DFT-PBEsol gives diffusion of fluorine in bulk ruthenium (remark: the same calculation in r2SCAN missed its lab check) a ΔE_m, F interstitial of 0.45 eV. DFT-PBEsol gives F diffusion along the coincidence-site-lattice interface between W(110) and N-terminated TiN(111) (matched at 14:13 surface cells, rotated by 0.8°, TiN strained by 0.8% and -2.2%) (remark: the same calculation in r2SCAN missed its lab check; an idealized interface; metastable, as the host can rebuild around the defect) a fluorine interstitial migration energy in the [-111] direction of 1.81 eV and a fluorine interstitial migration energy in the [1-12] direction of 1.81 eV. RPBE predicts that diffusive transport of fluorine along the Ir(111)/TiN(111) coincidence interface (TiN terminated by N) (matched at 16:13 surface cells, rotated by 13.9°, TiN strained by 0.8% and 0.8%) (remark: the same calculation in r2SCAN missed its lab check; an idealized interface) has a fluorine interstitial migration energy in the [-101] direction of 1.64 eV and a fluorine interstitial migration energy in the [1-21] direction of 1.64 eV.